First-principles data

At the r²SCAN+U shifted to the HSE06 gap level, FePO4·H2O in C2/c shows a refractive index at 589 nm (at 53° from c) of 1.72, a refractive index at 589 nm (along b) of 1.82 and a refractive index at 589 nm (at 28° from a) of 1.95.
According to r²SCAN shifted to the HSE06 gap, LaSeF in P-6m2 has a refractive index at 589 nm (across c) of 2.54 and a refractive index at 589 nm (along c) of 2.62.
At the r²SCAN shifted to the HSE06 gap level, In2Mo2O7(SeO3)2·H2O in C2/c shows a refractive index at 589 nm (along a) of 1.94, a refractive index at 589 nm (along b) of 2.05 and a refractive index at 589 nm (perpendicular to the ab plane) of 2.06.
At the r²SCAN shifted to the HSE06 gap level, KPH2S4 in I222 shows a refractive index at 589 nm (along a) of 2.43, a refractive index at 589 nm (along b) of 2.15 and a refractive index at 589 nm (along c) of 2.04.
According to r²SCAN+rVV10 shifted to the HSE06 gap, C16H21N3 in Cc has a refractive index at 589 nm (at 8° from c) of 1.68, a refractive index at 589 nm (along b) of 1.69 and a refractive index at 589 nm (nearly perpendicular to the bc plane) of 1.78.
At the r²SCAN+rVV10 shifted to the HSE06 gap level, C11H14BrNO3S in P-1 shows a refractive index at 589 nm (at 50° from c) of 1.61, a refractive index at 589 nm (at 33° from a) of 1.76 and a refractive index at 589 nm (at 30° from b) of 1.85.
According to r²SCAN+rVV10 shifted to the HSE06 gap, KPbPS4 in Pnma has a refractive index at 589 nm (along a) of 2.40, a refractive index at 589 nm (along b) of 2.45 and a refractive index at 589 nm (along c) of 2.52.
According to r²SCAN shifted to the HSE06 gap, PaZrN3 in C2/m has a refractive index at 589 nm (at 7° from a) of 3.19, a refractive index at 589 nm (nearly perpendicular to the ab plane) of 3.33 and a refractive index at 589 nm (along b) of 3.47.
At the r²SCAN+rVV10 shifted to the HSE06 gap level, Cs3Ca2USe6 in C2/m shows a refractive index at 589 nm (perpendicular to the ab plane) of 2.32, a refractive index at 589 nm (at 6° from a) of 2.40 and a refractive index at 589 nm (at 5° from b) of 2.40.
At the r²SCAN+rVV10 shifted to the HSE06 gap level, KPbPtBr6 in P1 shows a refractive index at 589 nm (nearly perpendicular to the bc plane) of 2.38, a refractive index at 589 nm (at 4° from b) of 2.45 and a refractive index at 589 nm (nearly perpendicular to the ab plane) of 2.55.
According to r²SCAN+U shifted to the HSE06 gap, NaBiMoReO8 in I-4 has a refractive index at 589 nm (across c) of 1.78 and a refractive index at 589 nm (along c) of 2.36.
At the r²SCAN+rVV10 shifted to the HSE06 gap level, Rb3CuTe2 in R-3c shows a refractive index at 589 nm (across c) of 1.97 and a refractive index at 589 nm (along c) of 2.25.
According to r²SCAN+rVV10 shifted to the HSE06 gap, K2CaSnBr6 in R3 has a refractive index at 589 nm (across c) of 1.94 and a refractive index at 589 nm (along c) of 1.93.
According to r²SCAN+rVV10 shifted to the HSE06 gap, Tl3TiSb3S8 in R-3m has a refractive index at 589 nm (across c) of 2.96 and a refractive index at 589 nm (along c) of 4.30.
At the r²SCAN shifted to the HSE06 gap level, LiCuMgF6 in P4_2nm shows a refractive index at 589 nm (across c) of 1.61 and a refractive index at 589 nm (along c) of 1.66.
At the r²SCAN+rVV10 shifted to the HSE06 gap level, BiCdSe2Br in Pnma shows a refractive index at 589 nm (along a) of 3.28, a refractive index at 589 nm (along b) of 3.78 and a refractive index at 589 nm (along c) of 3.45.